DFT results

r²SCAN run on Pd5Se2 (C2/c) finished: imaginary part of the interband dielectric function averaged over 800–2500 nm = 44.1, mean absorption cross section per unit volume of a small sphere in water at wavelengths from 700 to 1350 nm = 5.6 μm² per μm³, mean absorption cross section per unit volume of a small sphere in water at wavelengths from 400 to 700 nm = 19.1 μm² per μm³
r²SCANh, of the electrons alone, at long wavelengths run on TmCuSe2 (P3m1) finished: birefringence Δn = 0.080, n = 2.764
r²SCAN run on HfTaC2 (R-3m) finished: V/N = 11.7 Å^3/atom
Boltzmann equation in r²SCAN+rVV10, with As's mass set to 31 run on ordered BeSnAs0.5P1.5 (C2), temperature: 300, mass of: As, mass: 31.0 finished: orientation-averaged phonon thermal conductivity at room temperature from the Boltzmann transport equation using r²SCAN and a modified mass for one element = 30.41 W m⁻¹ K⁻¹, lattice thermal conductivity along the most conductive direction at room temperature (BTE, r2SCAN, atomic mass of one element changed) = 31.16 W m⁻¹ K⁻¹, minimum over directions of the lattice thermal conductivity κl at room temperature from r2SCAN Boltzmann transport with mass substitution on one element = 29.14 W m⁻¹ K⁻¹, lattice thermal conductivity anisotropy κ_max/κ_min at room temperature with one element's mass changed (BTE, r2SCAN) = 1.07, r2SCAN BTE isotope-pure κph at room temperature, averaged over directions, with one element assigned a different mass = 35.66 W m⁻¹ K⁻¹, mean phonon Γ/ω at room temperature (r2SCAN BTE, atomic mass of one species altered) = 0.30 %
Boltzmann equation in r²SCAN+rVV10, with Sn's mass set to 28.1 run on CrSnSe3 (R-3), temperature: 300, mass of: Sn, mass: 28.1 (remark: without scattering by spins) finished: orientation-averaged phonon thermal conductivity at room temperature from the Boltzmann transport equation using r²SCAN and a modified mass for one element = 7.66 W m⁻¹ K⁻¹, lattice thermal conductivity along the most conductive direction at room temperature (BTE, r2SCAN, atomic mass of one element changed) = 10.81 W m⁻¹ K⁻¹, minimum over directions of the lattice thermal conductivity κl at room temperature from r2SCAN Boltzmann transport with mass substitution on one element = 1.37 W m⁻¹ K⁻¹, lattice thermal conductivity anisotropy κ_max/κ_min at room temperature with one element's mass changed (BTE, r2SCAN) = 7.88, r2SCAN BTE isotope-pure κph at room temperature, averaged over directions, with one element assigned a different mass = 7.82 W m⁻¹ K⁻¹, r2SCAN phonon thermal conductivity in the a direction at room temperature from Boltzmann transport theory with one element's mass artificially altered = 10.81 W m⁻¹ K⁻¹
r²SCAN+U run on Tl2Ni3F8 (C2/m) finished: calculated energy gap = 3.94 eV
r²SCAN run on ScHf(10-13) surface (P-6m2) finished: surface energy = 1.69 J/m^2
r²SCAN run on YScSe3(011) surface (Cmcm) finished: ionisation energy = 6.06 eV
r²SCAN run on In2AlN3 (Cmc21), (100) surface finished: surface energy = 1.70 J/m^2
GGA-PBEsol run on CaAuGa (Pnma) finished: volumetric mass density = 8.20 g/cm^3, formation energy with respect to competing phases = -33 meV atom⁻¹, Fermi-level density of states = 0.43 per eV per atom
an independent-particle absorption spectrum (r²SCAN, shifted to HSE06's gap) run on orthorhombic LaGaO3 (Pnma) finished: calculated blueshift of the optical absorption onset from the electronic band gap = 0.16 eV, optical anisotropy Δn (589 nm) = 0.027, real refractive index (589 nm) = 2.09
r²SCAN+rVV10 run on palmierite-type Ba3V2O8 finished: formation energy per atom = -3.21 eV/atom